Computed values

PET-OMat-S (machine-learned potential) gives orthorhombic TiVCu (space group Cmmm) a frequency of the lowest Γ-point optical mode (negative values denote imaginary frequencies) of 120.2 cm⁻¹.

SevenNet-l3i5 (machine-learned potential) predicts that Pt2NiSn (space group P4/mmm) has a frequency of the lowest Γ-point optical mode (negative values denote imaginary frequencies) of 54.03 cm⁻¹.

N12 predicts that Ag5Cu3 (space group P2/m) has a formation enthalpy of 0.1 eV/atom.

Experimentally, unstrained InSe (phase not stated) has an electron mass of 0.143 m_e. HSE06+D3 predicts that monoclinic InSe (space group C2/m) (-1.5% biaxial strain in (100), no Poisson relaxation) has an electron band mass of 0.23 m_0.

r²SCAN predicts that tetragonal ScRhPtSn (space group I-4m2) has a formation enthalpy of -0.9 eV/atom.

GGA-PBEsol gives monoclinic ordered Mn8Sn0.5Ge0.5 (space group C2/m) a theoretical bandgap energy of 0.0 eV.

HSE predicts that tetragonal Ba2Sc2O5 (space group P4/mmm) (at 9 GPa) has an electron band mass of 0.70 m_0.

GGA-PBEsol predicts that HfPd9Ga2 (space group P4/mmm) has a DOS near E_F (about ±0.4 eV) of 0.604 states/eV per atom, an arithmetic mean of the Voigt and Reuss shear moduli of 66.82 GPa, a VRH Young's modulus of 179.5 GPa, an elastic modulus C11 of 247.0 GPa, an elastic modulus C12 of 159.6 GPa and an elastic modulus C13 of 166.4 GPa.